Computed values

slab model of the monoclinic ZrO2 (001) surface (P21/c, free-standing, 6 cation layers), 2×1 cell, bare, doped with 1 Hf for Zr per 54 Å² cell, dopants in the middle layers; r2SCAN+rVV10 (remark: not checked against measurements); average change in bond vectors upon doping, cation layer 1 counted inward from the surface, mean over both sides: 0.00 angstrom; average change in bond vectors upon doping, cation layer 2 counted inward from the surface, mean over both sides: 0.01 angstrom; average change in bond vectors upon doping, cation layer 3 counted inward from the surface, mean over both sides: 0.01 angstrom
a free-standing (101) film of 6 cation layers cut from tetragonal (P42/nmc) Hf0.5Zr0.5O2, indexed on a 3.6 × 3.6 × 5.2 Å cell, Hf and Zr in alternate planes, bare, doped with 1 Ta for Hf and 1 N for O per 45 Å² cell, dopants in the second cation layer; r2SCAN+rVV10 (remark: not checked against measurements; the doped film is only metastable); mean Δ bond vector, doped vs undoped, in cation layer 1 from the dopant-side face: 0.47 angstrom; mean Δ bond vector, doped vs undoped, in cation layer 2 from the dopant-side face: 0.45 angstrom; mean Δ bond vector, doped vs undoped, in cation layer 3 from the dopant-side face: 0.32 angstrom; mean Δ bond vector, doped vs undoped, in cation layer 4 from the dopant-side face: 0.16 angstrom; mean Δ bond vector, doped vs undoped, in cation layer 5 from the dopant-side face: 0.06 angstrom; mean Δ bond vector, doped vs undoped, in cation layer 6 from the dopant-side face: 0.06 angstrom
slab model of the monoclinic Hf0.5Zr0.5O2 (001) surface (P21/c, free-standing, 6 cation layers), Hf and Zr in alternate planes, 2×1 cell, bare, doped with 2 Nd for Hf and 1 O vacancy per 53 Å² cell, dopants in the middle layers; r2SCAN+rVV10 (remark: not checked against measurements); average bond-vector distortion on doping, cation layer 1 counted from the higher-vacuum-level face of the undoped film: 0.22 angstrom; average bond-vector distortion on doping, cation layer 2 counted from the higher-vacuum-level face of the undoped film: 0.54 angstrom; average bond-vector distortion on doping, cation layer 3 counted from the higher-vacuum-level face of the undoped film: 0.60 angstrom; average bond-vector distortion on doping, cation layer 4 counted from the higher-vacuum-level face of the undoped film: 0.20 angstrom; average bond-vector distortion on doping, cation layer 5 counted from the higher-vacuum-level face of the undoped film: 0.08 angstrom; average bond-vector distortion on doping, cation layer 6 counted from the higher-vacuum-level face of the undoped film: 0.04 angstrom
freestanding ZnO thin film with (10-10) orientation and 6 cation layers derived from the wurtzite structure (P63mc), 2×1 cell, bare, doped with 2 N for O and 1 O vacancy per 34 Å² cell, dopants in the outermost cation layer; r2SCAN+rVV10 (remark: not checked against measurements); mean Δ bond vector, doped vs undoped, in cation layer 1 from the dopant-side face: 0.90 angstrom; mean Δ bond vector, doped vs undoped, in cation layer 2 from the dopant-side face: 0.08 angstrom; mean Δ bond vector, doped vs undoped, in cation layer 3 from the dopant-side face: 0.02 angstrom; mean Δ bond vector, doped vs undoped, in cation layer 4 from the dopant-side face: 0.01 angstrom; mean Δ bond vector, doped vs undoped, in cation layer 5 from the dopant-side face: 0.00 angstrom; mean Δ bond vector, doped vs undoped, in cation layer 6 from the dopant-side face: 0.00 angstrom
free-standing HfO2 slab (parent phase: tetragonal P42/nmc, orientation: (101), cation layers: 6), indexed on a 3.6 × 3.6 × 5.2 Å cell, bare, doped with 1 Ca for Hf and 1 O vacancy per 45 Å² cell, dopants in the second cation layer; r2SCAN+rVV10 (remark: not checked against measurements; the doped film is only metastable); mean Δ bond vector, doped vs undoped, in cation layer 1 from the dopant-side face: 0.52 angstrom; mean Δ bond vector, doped vs undoped, in cation layer 2 from the dopant-side face: 0.37 angstrom; mean Δ bond vector, doped vs undoped, in cation layer 3 from the dopant-side face: 0.15 angstrom; mean Δ bond vector, doped vs undoped, in cation layer 4 from the dopant-side face: 0.05 angstrom; mean Δ bond vector, doped vs undoped, in cation layer 5 from the dopant-side face: 0.02 angstrom; mean Δ bond vector, doped vs undoped, in cation layer 6 from the dopant-side face: 0.01 angstrom
free-standing ZrO2 slab (parent phase: tetragonal P42/nmc, orientation: (101), cation layers: 6), indexed on a 3.6 × 3.6 × 5.2 Å cell, bare, doped with 1 Al for Zr and 1 F for O per 45 Å² cell, dopants in the outermost cation layer; r2SCAN+rVV10 (remark: not checked against measurements); mean Δ bond vector, doped vs undoped, in cation layer 1 from the dopant-side face: 0.44 angstrom; mean Δ bond vector, doped vs undoped, in cation layer 2 from the dopant-side face: 0.15 angstrom; mean Δ bond vector, doped vs undoped, in cation layer 3 from the dopant-side face: 0.04 angstrom; mean Δ bond vector, doped vs undoped, in cation layer 4 from the dopant-side face: 0.01 angstrom; mean Δ bond vector, doped vs undoped, in cation layer 5 from the dopant-side face: 0.02 angstrom; mean Δ bond vector, doped vs undoped, in cation layer 6 from the dopant-side face: 0.05 angstrom
a free-standing (101) film of 6 cation layers cut from anatase (I41/amd) TiO2, 2×1 cell, bare, doped with 1 Al for Ti and 1 interstitial H per 39 Å² cell, dopants in the outermost cation layer; r2SCAN+rVV10 (remark: not checked against measurements); mean Δ bond vector, doped vs undoped, in cation layer 1 from the dopant-side face: 0.12 angstrom; mean Δ bond vector, doped vs undoped, in cation layer 2 from the dopant-side face: 0.05 angstrom; mean Δ bond vector, doped vs undoped, in cation layer 3 from the dopant-side face: 0.02 angstrom; mean Δ bond vector, doped vs undoped, in cation layer 4 from the dopant-side face: 0.01 angstrom; mean Δ bond vector, doped vs undoped, in cation layer 5 from the dopant-side face: 0.01 angstrom; mean Δ bond vector, doped vs undoped, in cation layer 6 from the dopant-side face: 0.00 angstrom
vacuum-separated Hf0.5Zr0.5O2 (100) slab containing 6 cation planes and constructed from the non-centrosymmetric orthorhombic structure (space group Pca2_1), polar axis c, Hf and Zr in alternate planes, 1×2 cell, bare, doped with 1 Ge for Hf per 51 Å² cell, dopants in the second cation layer at the face with the lower vacuum level before doping; r2SCAN+rVV10 (remark: not checked against measurements); average bond-vector distortion on doping, cation layer 1 counted from the higher-vacuum-level face of the undoped film: 0.02 angstrom; average bond-vector distortion on doping, cation layer 2 counted from the higher-vacuum-level face of the undoped film: 0.04 angstrom; average bond-vector distortion on doping, cation layer 3 counted from the higher-vacuum-level face of the undoped film: 0.07 angstrom; average bond-vector distortion on doping, cation layer 4 counted from the higher-vacuum-level face of the undoped film: 0.16 angstrom; average bond-vector distortion on doping, cation layer 5 counted from the higher-vacuum-level face of the undoped film: 0.34 angstrom; average bond-vector distortion on doping, cation layer 6 counted from the higher-vacuum-level face of the undoped film: 0.30 angstrom
a free-standing (100) film of 7 cation layers cut from rock salt (Fm-3m) MgO, 3×3 cell, bare, doped with 1 Be for Mg per 79 Å² cell, dopants in the second cation layer; r2SCAN+rVV10 (remark: not checked against measurements); mean Δ bond vector, doped vs undoped, in cation layer 1 from the dopant-side face: 0.06 angstrom; mean Δ bond vector, doped vs undoped, in cation layer 2 from the dopant-side face: 0.12 angstrom; mean Δ bond vector, doped vs undoped, in cation layer 3 from the dopant-side face: 0.04 angstrom; mean Δ bond vector, doped vs undoped, in cation layer 4 from the dopant-side face: 0.01 angstrom; mean Δ bond vector, doped vs undoped, in cation layer 5 from the dopant-side face: 0.00 angstrom; mean Δ bond vector, doped vs undoped, in cation layer 6 from the dopant-side face: 0.00 angstrom
free-standing ZrO2 slab (parent phase: tetragonal P42/nmc, orientation: (101), cation layers: 6), indexed on a 3.6 × 3.6 × 5.2 Å cell, bare, doped with 2 Ga for Zr and 1 O vacancy per 45 Å² cell, dopants in the outermost cation layer; r2SCAN+rVV10 (remark: not checked against measurements); mean Δ bond vector, doped vs undoped, in cation layer 1 from the dopant-side face: 0.74 angstrom; mean Δ bond vector, doped vs undoped, in cation layer 2 from the dopant-side face: 0.25 angstrom; mean Δ bond vector, doped vs undoped, in cation layer 3 from the dopant-side face: 0.07 angstrom; mean Δ bond vector, doped vs undoped, in cation layer 4 from the dopant-side face: 0.02 angstrom; mean Δ bond vector, doped vs undoped, in cation layer 5 from the dopant-side face: 0.01 angstrom; mean Δ bond vector, doped vs undoped, in cation layer 6 from the dopant-side face: 0.03 angstrom
slab model of the monoclinic HfO2 (-111) surface (P21/c, free-standing, 6 cation layers), bare, doped with 1 N for O and 1 F for O per 44 Å² cell, dopants in the middle layers; r2SCAN+rVV10 (remark: not checked against measurements); average change in bond vectors upon doping, cation layer 1 counted inward from the surface, mean over both sides: 0.03 angstrom; average change in bond vectors upon doping, cation layer 2 counted inward from the surface, mean over both sides: 0.04 angstrom; average change in bond vectors upon doping, cation layer 3 counted inward from the surface, mean over both sides: 0.07 angstrom
7-cation-layer α-Al2O3(0001) slab (corundum, R-3c) in vacuum, indexed on a 4.8 × 4.8 × 13.0 Å cell, 2×2 cell, bare, doped with 2 N for O and 1 O vacancy per 78 Å² cell, dopants in the middle layers; r2SCAN+rVV10 (remark: not checked against measurements); average change in bond vectors upon doping, cation layer 1 counted inward from the surface, mean over both sides: 0.01 angstrom; average change in bond vectors upon doping, cation layer 2 counted inward from the surface, mean over both sides: 0.03 angstrom; average change in bond vectors upon doping, cation layer 3 counted inward from the surface, mean over both sides: 0.11 angstrom; average change in bond vectors upon doping, cation layer 4 counted inward from the surface, mean over both sides: 0.20 angstrom
vacuum-separated ZrO2 (100) slab containing 6 cation planes and constructed from the non-centrosymmetric orthorhombic structure (space group Pca2_1), polar axis c, 1×2 cell, bare, doped with 1 La for Zr and 1 interstitial H per 51 Å² cell, dopants in the middle layers; r2SCAN+rVV10 (remark: not checked against measurements); average change in bond vectors upon doping, cation layer 1 counted inward from the surface, mean over both sides: 0.10 angstrom; average change in bond vectors upon doping, cation layer 2 counted inward from the surface, mean over both sides: 0.15 angstrom; average change in bond vectors upon doping, cation layer 3 counted inward from the surface, mean over both sides: 0.18 angstrom
slab model of the monoclinic HfO2 (-111) surface (P21/c, free-standing, 6 cation layers), 2×1 cell, bare, doped with 2 La for Hf and 1 O vacancy per 87 Å² cell, dopants in the second cation layer; r2SCAN+rVV10 (remark: not checked against measurements); mean Δ bond vector, doped vs undoped, in cation layer 1 from the dopant-side face: 0.19 angstrom; mean Δ bond vector, doped vs undoped, in cation layer 2 from the dopant-side face: 0.30 angstrom; mean Δ bond vector, doped vs undoped, in cation layer 3 from the dopant-side face: 0.09 angstrom; mean Δ bond vector, doped vs undoped, in cation layer 4 from the dopant-side face: 0.03 angstrom; mean Δ bond vector, doped vs undoped, in cation layer 5 from the dopant-side face: 0.01 angstrom; mean Δ bond vector, doped vs undoped, in cation layer 6 from the dopant-side face: 0.01 angstrom
slab model of the monoclinic HfO2 (001) surface (P21/c, free-standing, 6 cation layers), 2×1 cell, bare, doped with 2 Sm for Hf and 1 O vacancy per 53 Å² cell, dopants in the middle layers; r2SCAN+rVV10 (remark: not checked against measurements; the doped film is only metastable); average change in bond vectors upon doping, cation layer 1 counted inward from the surface, mean over both sides: 0.08 angstrom; average change in bond vectors upon doping, cation layer 2 counted inward from the surface, mean over both sides: 0.14 angstrom; average change in bond vectors upon doping, cation layer 3 counted inward from the surface, mean over both sides: 0.38 angstrom